r²SCAN run on diffusion of the Co vacancy in bulk CoSi2 (remark: this method missed its lab check) finished: migration energy = 2.63 eV
r²SCAN run on Cl substituting for Mo at the coincidence interface of tetragonal MoSi2(110) with Ti(0001), lowest-energy site, 1 solute atom per 0.71 nm², 4:9 coincidence of surface unit cells, 0.1° in-plane rotation, Ti strained by 2.8% and 2.5% (remark: an idealized interface, with no sites tried inside the Ti) finished: solute-to-nearest-Si distance for the Cl solute = 2.44 Å, solute-to-nearest-Ti distance for the Cl solute = 2.50 Å, solute-to-nearest-Mo distance for the Cl solute = 2.57 Å, Voronoi cell volume of the Cl solute = 16.3 Å³
r2SCAN+rVV10//rev-vdW-DF2 run on HI* + Cl* -> HCl* + I* step on the Mo(110) slab (remark: not checked against measurements) finished: surface reaction energy ΔE, each adsorbate in its own cell = 0.02 eV
HSE06 on r2SCAN geometries run on amorphous In-Ga-Zn oxide (In:Ga:Zn = 2:1:2), In atom (neighbours O at 2.11, 2.19, 2.24, 2.26 and 2.27 Å; H at 1.86 Å; nearest metal In at 3.26 Å; 1.86 Å from the defect) at interstitial H (charge -1; as H on metal; nearest metals In at 1.9 Å, In at 2.0 Å, Zn at 3.1 Å, Zn at 3.3 Å and Zn at 3.5 Å) (remark: such values missed their lab check, which had only other elements; a learned potential made the glass; usually not the lowest form at this charge; includes a lasting rearrangement of the glass; the sign means little, as η is near 1) finished: quadrupole coupling constant C_Q of ¹¹⁵In = 124 MHz, quadrupolar asymmetry = 0.91
DFT-LDA run on polar orthorhombic (Pca21) Hf0.5Zr0.5O2 with Mg on 3.12% of the cation sites and compensating vacancies on 1.56% of the O sites, (111) film at +2% biaxial strain, one quasi-random Zr16Hf15MgO63 cell (remark: not checked against measurements) finished: lattice constant a = 5.230 Å, b-axis length = 5.042 Å, lattice constant c = 5.052 Å
HSE run on an O vacancy near the interface of amorphous Al2O3 on amorphous InGa3Zn2O8, 3.1 Å into the amorphous Al2O3 from interface 2, at a site bonded to 3 Al (remark: one site in one model; one charge is only metastable; a lower structure may be missing; this method missed its lab check) finished: thermodynamic transition level ε(+2/+1) relative to the valence band maximum of amorphous InGa3Zn2O8 = 4.48 eV, separation between the amorphous InGa3Zn2O8 conduction-band edge and the +2/+1 trap level, EC − Et = -1.62 eV, thermodynamic transition level ε(+2/+1) relative to the valence band maximum of amorphous Al2O3 = 4.16 eV, separation between the amorphous Al2O3 conduction-band edge and the +2/+1 trap level, EC − Et = 1.28 eV, thermodynamic transition level ε(+2/0) relative to the valence band maximum of amorphous InGa3Zn2O8 = 4.00 eV, separation between the amorphous InGa3Zn2O8 conduction-band edge and the +2/0 trap level, EC − Et = -1.14 eV
optB88-vdW//rev-vdW-DF2 run on CH3CHCCCH2 on the Ru/Si-terminated CsCl-type RuSi(110) surface (remark: the same calculation in rev-vdW-DF2 missed its lab check on binding energies) finished: ΔG_ads (harmonic approximation, 200 °C, 10 Pa) = -0.80 eV, ΔG_ads (harmonic approximation, 300 °C, 10 Pa) = -0.48 eV, ΔG_ads (harmonic approximation, 400 °C, 10 Pa) = -0.17 eV
rev-vdW-DF2//r2SCAN+rVV10 run on SiO2(101) (α-cristobalite, 4.9 single silanols/nm²), reaction O-SiHMe2* + H → O-SiMe2* + H2 (hydrogen abstraction by a radical; following O-H* + SiH2Me2 → O-SiHMe2* + H2; the grafted Si is bonded to one O of the surface), simulation cell of area 1.63 nm² (remark: not checked against measurements) finished: ΔE from infinitely separated reactants to infinitely separated products = -0.66 eV, relative energy of the adsorbed product state before desorption (separated reactants = 0) = -0.70 eV, desorption energy of the gas-phase product = 0.04 eV
r2SCAN+rVV10 on rev-vdW-DF2 geometries run on bare Cu(111), ordered monolayer of the sulfonic acid C4H10O3S (R-SO3H → RSO3* + ½ H2, R = butyl), 5.21 molecules per nm², 2 per cell (remark: this kind of calculation missed its lab check; such changes were mostly too negative) finished: work function difference (coated minus uncoated) = -0.55 eV
r²SCAN run on iridium (Fm-3m), Ti_Ir + N_i defect complex, 108-atom host supercell (remark: not checked against measurements; only an order of magnitude, with no vibrational entropy) finished: log₁₀ K_pair at 100 °C (dilute-limit equilibrium ratio of pair concentration to the product of isolated-solute concentrations, all per host atom) = 5.3, log₁₀ K_pair at 400 °C (dilute-limit equilibrium ratio of pair concentration to the product of isolated-solute concentrations, all per host atom) = 3.2
r²SCAN run on amorphous 1:1:2 indium-gallium-zinc oxide, O atom (bonded to 2 In and 2 Zn; 3.78 Å from the defect) at interstitial H (charge -1; as a hydroxyl; nearest metals Zn at 2.5 Å, Zn at 2.6 Å, Ga at 2.9 Å, In at 3.4 Å and Ga at 3.5 Å) (remark: such values missed their lab check; a learned potential made the glass; metals trap two of the electrons, and in HSE06 such forms are almost never as stable as charge +1) finished: C_Q(¹⁷O) = -1.62 MHz, quadrupolar asymmetry = 0.52
r2SCAN+rVV10 run on cerium-doped Hf0.5Zr0.5O2 in the polar Pca2_1 phase, Ce on 3.12% of cation sites, fully relaxed Zr16Hf15CeO64 supercell, one special quasi-random structure finished: cell volume normalized per cation site = 33.75 Å³, ⟨δ_polar⟩ of the anions from fluorite sites = 0.284 Å